DFT results

Calculations on orthorhombic B4Rh8Zn5 (#65) with DFT-r2SCAN yield a compression modulus of 217 GPa.